Calculated properties

transition-state theory on r2SCAN+rVV10 with PBEsol's prefactor gives a single Ni atom adsorbed at the B step edge (triangular microfacet) of Ru(0001) (remark: this method missed its lab check on barriers; the program warned about an electronic state; the slab's magnetism may be an artefact; the prefactor is assumed, and may be tenfold off) an interlayer mass-transport rate per path, exchange mechanism, downward, at 25 °C of 0.059 s⁻¹, an interlayer mass-transport rate per path, exchange mechanism, downward, at 100 °C of 34 s⁻¹, an interlayer mass-transport rate per path, exchange mechanism, downward, at 250 °C of 49000 s⁻¹ and an interlayer mass-transport rate per path, exchange mechanism, downward, at 400 °C of 2.7e+06 s⁻¹. transition-state theory on RPBE gives a single Nb adatom at a close-packed step of fcc Co(100) (remark: the same calculation in r2SCAN+rVV10 missed its lab check on barriers; the adatom is metastable, as it's lower once it enters or rearranges the surface; the prefactor is assumed, and may be tenfold off) an interlayer mass-transport rate per path, exchange mechanism, downward, at 25 °C of 1700 s⁻¹, an interlayer mass-transport rate per path, exchange mechanism, downward, at 100 °C of 110000 s⁻¹, an interlayer mass-transport rate per path, exchange mechanism, downward, at 250 °C of 1.3e+07 s⁻¹ and an interlayer mass-transport rate per path, exchange mechanism, downward, at 400 °C of 1.8e+08 s⁻¹. transition-state theory on RPBE with r2SCAN+rVV10's prefactor gives a single Cu atom adsorbed at the B step edge (triangular microfacet) of Mg(0001) (remark: the same calculation in r2SCAN+rVV10 missed its lab check on barriers; the adatom is metastable, as it's lower once it enters or rearranges the surface; the prefactor is assumed, and may be tenfold off; only a scale, as the barrier is under 3 kT) an interlayer mass-transport rate per path, exchange mechanism, downward, at 25 °C of 9.6e+11 s⁻¹, an interlayer mass-transport rate per path, exchange mechanism, downward, at 100 °C of 1.1e+12 s⁻¹, an interlayer mass-transport rate per path, exchange mechanism, downward, at 250 °C of 1.3e+12 s⁻¹ and an interlayer mass-transport rate per path, exchange mechanism, downward, at 400 °C of 1.5e+12 s⁻¹. transition-state theory on RPBE with r2SCAN+rVV10's prefactor predicts that one adsorbed Al atom at an A-type step (square microfacet) of Al(111) with an alternating Al–Bi step edge (remark: the same calculation in r2SCAN+rVV10 missed its lab check on barriers; the adatom is metastable, as it's lower once it enters or rearranges the surface; the added element's arrangement is assumed; the prefactor is assumed, and may be tenfold off; only a scale, as the barrier is under 3 kT) has an interlayer mass-transport rate per path, exchange mechanism, downward, at 25 °C of 1.6e+12 s⁻¹, an interlayer mass-transport rate per path, exchange mechanism, downward, at 100 °C of 1.9e+12 s⁻¹, an interlayer mass-transport rate per path, exchange mechanism, downward, at 250 °C of 2.3e+12 s⁻¹ and an interlayer mass-transport rate per path, exchange mechanism, downward, at 400 °C of 2.6e+12 s⁻¹.